DFT results

| Formula | Symmetry | System | Method | Remark | Result | lab value |
|---|---|---|---|---|---|---|
| aragonite-type neodymium orthoborate | - | - | r2SCAN | - | volumetric mass density 5.75 g/cm³; energy relative to competing phases -86 meV per atom | - |
| Fe8O9 | P-1, #2 | - | Boltzmann equation in r2SCAN+U | - | mean relative phonon linewidth at room temperature (BTE, r2SCAN+U) 3.72 % | - |
| ordered Ga0.25Al0.75P | P3m1, #156 | temperature: 300, grain: 20 | HSE06 | - | lattice part of the thermal conductivity parallel to c at room temperature (Boltzmann transport theory, HSE06 hybrid DFT) 38.31 W/mK | - |
| La3Ga5HfO14 | P321, #150 | - | r2SCAN | - | E_form -2.9 eV per atom | - |
| LiBeP | R3m | (0001) surface | r2SCAN | - | surface energy γ 0.6 J/m^2 | - |
| cubic BaZrO3 | Pm-3m | temperature: 300 | PET-MAD, anharmonic (SCPH), on a structure that the potential relaxed and DFT didn't | - | MLIP-based SCPH lowest static phonon frequency of the superlattice at room temperature 61 cm^-1; lowest static phonon frequency among unit-cell-doubling modes at room temperature from SCPH using a machine-learning interatomic potential 64 cm^-1; static SCPH frequency of the lowest zone-center optical mode (when polar) at room temperature using an MLIP 114 cm^-1; SCPH anharmonicity parameter σ at room temperature with quantum nuclear motion, using a machine-learning interatomic potential 0.21; vibrational free energy at room temperature from SCPH with a machine-learned potential 13.6 meV per atom; dynamical stabilization temperature (SCPH, machine-learned potential) 0.0 K | - |
| Cs4Cu2Cd5S8 | Pnc2, #30 | - | r2SCAN | - | volumetric mass density 4.53 g/cm³; energy relative to competing phases 5 meV per atom; cohesion energy 3.05 eV per atom | - |
| Pb3BiNiNb3O13 | Pc, #7 | temperature: 300 | Boltzmann equation in r2SCAN | without scattering by spins | lattice thermal conductivity (κxx + κyy + κzz)/3 at room temperature (r2SCAN, BTE) 1.19 W/mK; lowest principal lattice thermal conductivity at room temperature from the phonon Boltzmann equation with r2SCAN force constants 1.04 W/mK; max/min LTC anisotropy at room temperature (DFT-r2SCAN + BTE) 1.33 | - |
| Mg3Ga2P4 | I-42m, #121 | - | r2SCAN | - | elastic shear modulus 43 GPa; elastic modulus (E) 105 GPa | - |
| Sc2SCl2 | P-3m1, #164 | - | r2SCAN+rVV10 | - | E_form -2.3 eV per atom | - |
| YInN2 | R-3m, #166 | carriers: electrons | PBEsol, with HSE06's band energies | - | acoustic phonon contribution to electron resistivity (to the nearest 5%) 0.00 %; HSE06 electron DOS effective mass 0.20 m₀ | - |
| La2O2(O2) | C2/m, #12 | - | r2SCAN | - | magnetic moment per atom 0.0 Bohr magnetons per atom | - |
| RbCoMn2O6 | P-31m, #162 | temperature: 300 | Boltzmann equation in r2SCAN+U | without scattering by spins | average lattice thermal conductivity at room temperature from the Boltzmann transport equation with r2SCAN+U 26.57 W/mK; smallest eigenvalue of the κ_lat tensor (r2SCAN+U, T = 300 K) 1.90 W/mK; κL,max/κL,min (r2SCAN+U, 300 K) 20.5 | - |
| Cu3PSe2S2 | Pmn2_1, #31 | - | TASK | - | computed TASK lowest direct band gap minus fundamental band gap 0.05 eV | - |
| Ag3Cu3Ta2Te8 | R3m, #160 | temperature: 600, bands: hse06, carriers: electrons, doping: 19 | strained cells' stresses (r2SCAN) | - | longitudinal modulus used as AMSET input 46 GPa | - |
| Li2Ba6AgRe3N12 | P2_1/m, #11 | - | r2SCAN | - | E_form -0.9 eV per atom | - |
| CaYSe2 | P4/mmm, #123 | - | phonons alone in r2SCAN, at 300 K | - | r2SCAN electron mean free path at room temperature, including any spin-orbit correction 8.2 nm; phonon contribution to the electrical resistivity at room temperature 24.96 μΩ cm | - |
| Fe2CoP6 | P-1, #2 | - | r2SCAN | - | volume per atom 13 Å³/atom | - |
| Ba2SrCa2Ge2N6 | C2/c, #15 | - | r2SCANh | - | computed minimum direct band gap 2.84 eV; volumetric mass density 4.91 g/cm³; energy relative to competing phases -11 meV per atom | - |
| Be2ClF7 | Ama2, #40 | - | HSE06 | - | computed minimum direct band gap 5.71 eV | - |
| NiPd3O8 | P-3m1, #164 | - | r2SCAN | - | magnetic moment per atom 0.0 Bohr magnetons per atom | - |
| Ba4HgAl6O14 | I-42m, #121 | element: Hg | r2SCAN, harmonic | - | lowest zone-center optical phonon frequency from r2SCAN (imaginary modes shown as negative) 35 cm^-1; maximum Γ-point phonon frequency ω_max (r²SCAN, no non-analytic term correction) 933 cm^-1; lowest cell-doubling phonon frequency (r2SCAN, negative if imaginary) -21 cm^-1; phonon ω_min (r2SCAN, negative if imaginary, else 0) -21 cm^-1; maximum phonon energy ħω_max (r²SCAN) 944 cm^-1 | - |
| copper(II) chloride (CuCl2) | Pbam, #55 | - | r2SCAN+rVV10 | - | E_form -0.8 eV per atom | CuCl2 (C2/m): formation enthalpy = -220.1 kJ/mol (298 K) |
| Zr3Nb2Os3 | P6_3/mcm, #193 | - | linear response in r2SCAN | - | EPC constant λ calculated with r2SCAN 0.65 | - |
| rhombohedral aluminum fluoride | - | - | r2SCAN | - | volumetric mass density 3.24 g/cm³; energy relative to competing phases -3833 meV per atom; cohesion energy 5.43 eV per atom | density = 3.1 g/cm³ (trigonal), cohesive energy = 2067.5 kJ/mol (298 K, enthalpy of atomisation at 298.15 K) |
| LaSbS4 | I4_1/a, #88 | - | G0W0 from r2SCAN (with r2SCAN's spin-orbit coupling added) | - | computed minimum direct band gap (G0W0+SOC) 1.94 eV; computed G₀W₀+SOC gap difference Eg(direct) − Eg(fundamental) 0.30 eV | - |
| (Se2S2)(SO3F)2 | P-1, #2 | - | an optimally tuned hybrid with spin-orbit coupling | - | computed bandgap 3.6 eV | - |
| Ag2AlBSe4 | I-4 | - | AMSET without the carriers' screening of phonons (r2SCAN's bands fitted to HSE06's, with spin-orbit coupling) | - | polar optical phonon (POP) fraction of intrinsic electron scattering at 600 K 90 %; thermoelectric power factor (PF) anisotropy ratio, best/worst axis, with electron doping optimised for the best axis (AMSET, T = 600 K) 1.0; AMSET power factor at 600 K and optimal electron doping along the most favourable axis 5.1 μW/(cm K²); electron conductivity σn at 600 K (10¹⁹ electrons/cm³, AMSET) 158 S/cm; AMSET-calculated mobility at 600 K for an electron concentration of 10¹⁹ cm⁻³ 99 cm²/Vs | - |
| Ca2Mg(CO3)3 | Pnma | - | r2SCAN | - | volumetric mass density 2.66 g/cm³; cohesion energy 5.93 eV per atom | - |
| TiNbC2 | R-3m, #166 | spin-orbit: if heavy | linear response in r2SCAN | - | EPC constant λ 0.57 | - |
| ordered Ga0.25Al0.75N | P-43m, #215 | - | r2SCAN | - | volumetric mass density 4.03 g/cm³; energy relative to competing phases 20 meV per atom; cohesion energy 5.46 eV per atom | - |
| Ti2Ru4BeSi | I4_1/amd, #141 | (212) face | r2SCAN | - | surface energy γ 2.6 J/m^2 | - |